DFT results

1. Al3YN4 (P3m1), (11-20) surface, 6.5 Å film: PBE surface energy γ 1.1 J m-2
2. rutile SnO2, (100) surface, 7.2 Å film: PBEsol surface energy γ 1.3 J m-2
3. Al2CuRu (P4/mmm), (110) surface, 6.4 Å film: SevenNet-l3i5 (machine-learned potential) surface energy γ 1.7 J m-2
4. hcp Ag (P63/mmc), (11-20) surface, 5.9 Å film: SCC-DFTB (tight binding) surface energy γ 1.2 J m-2; vs expt.: Ag (Fm-3m): mean surface energy 1.12 J/m² (at the melting point)
5. TiHfN2 (P-3m1), (10-10) surface, 5.3 Å film: LDA (remark: doubtful: it includes the strain energy of another functional's geometry) surface energy γ 2.0 J m-2
6. Na3As-type Na3Sb, (10-10) surface, 9.3 Å film: LDA (remark: doubtful: it includes the strain energy of another functional's geometry) surface energy γ 0.7 J m-2
7. c-BN, (110) surface, 7.6 Å film: r²SCAN surface energy γ 3.0 J m-2
8. InHg2 (I4/mmm), (100) surface, 9.2 Å film: LDA (VWN) (remark: doubtful: it includes the strain energy of another functional's geometry) surface energy γ 0.6 J m-2
9. Mo2W (Fmmm), (001) surface, 20.0 Å film: PET-MAD-S 1.6 (machine-learned potential) surface energy γ 3.0 J m-2
10. MoTaN2 (P63/mmc), (11-20) surface, 7.3 Å film: PBE surface energy γ 2.6 J m-2
11. GeSiCSn (R3m), (11-20) surface, 3.8 Å film: PET-OMAD-S (machine-learned potential) surface energy γ 1.0 J m-2
12. Mo2Ti2CN (I-4m2), (100) surface, 6.4 Å film: PET-OMAD-S (machine-learned potential) surface energy γ 2.1 J m-2
13. NbTiO4 (Cmmm), (100) surface, 6.6 Å film: LDA surface energy γ 0.8 J m-2
14. B1 NbC, (001) surface, 6.7 Å film: PBE surface energy γ 1.4 J m-2; vs expt.: NbC (Fm-3m): mean surface energy 2.35 J/m²
15. rock salt TiN, (001) surface, 8.4 Å film: PET-OMat-S (machine-learned potential) surface energy γ 1.1 J m-2
16. Cd4SSeTe2 (R3m), (11-20) surface, 8.8 Å film: PET-OMat-S (machine-learned potential) surface energy γ 0.2 J m-2
17. face-centered cubic Rh, (001) surface, 5.7 Å film: WC (remark: doubtful: it includes the strain energy of another functional's geometry) surface energy γ 2.7 J m-2
18. NaAlO2 (Pna21), (010) surface, 10.6 Å film: SCAN (remark: doubtful: it includes the strain energy of another functional's geometry) surface energy γ 1.6 J m-2
19. Ag2CO3 (P21/m), (001) surface, 9.8 Å film: r²SCAN+D3(BJ) surface energy γ 0.6 J m-2
20. fluorite-type NiSi2, (111) surface, 18.7 Å film: WC (remark: doubtful: it includes the strain energy of another functional's geometry) surface energy γ 1.2 J m-2
21. CoCuAl2 (Cmmm), (010) surface, 5.6 Å film: r²SCAN (remark: doubtful: it includes the strain energy of another functional's geometry) surface energy γ 2.1 J m-2
22. NbTiSi4 (Amm2), (010) surface, 5.3 Å film: r²SCAN surface energy γ 2.1 J m-2
23. hexagonal GaN, (10-10) surface, 8.3 Å film: PET-MAD-S 1.6 (machine-learned potential) surface energy γ 1.8 J m-2
24. Mo3W2 (C2/m), (100) surface, 19.2 Å film: PBEsol surface energy γ 3.4 J m-2
25. MnSe (Fm-3m), (001) surface, 5.1 Å film: MACE-MPA-0 (machine-learned potential) surface energy γ 0.2 J m-2
26. MoFe2B4 (Immm), (001) surface, 18.8 Å film: r²SCAN (remark: doubtful: it includes the strain energy of another functional's geometry) surface energy γ 2.0 J m-2
27. NiPt2 (P-3m1), (0001) surface, 19.4 Å film: LDA (remark: doubtful: it includes the strain energy of another functional's geometry) surface energy γ 1.6 J m-2
28. NiCoFe2 (Cm), (010) surface, 6.3 Å film: PBE surface energy γ 2.3 J m-2
29. Ga2InP3 (Imm2), (010) surface, 5.9 Å film: PBEsol surface energy γ 0.9 J m-2
30. TiZrO4 (Pmma), (100) surface, 9.7 Å film: PBE (remark: doubtful: it includes the strain energy of another functional's geometry) surface energy γ 0.7 J m-2
31. NiRhAs (P4/nmm), (100) surface, 7.1 Å film: PBE (remark: doubtful: it includes the strain energy of another functional's geometry) surface energy γ 1.4 J m-2
32. sinoite (Si2N2O), (110) surface, 9.4 Å film: PET-OMAD-S (machine-learned potential) surface energy γ 1.9 J m-2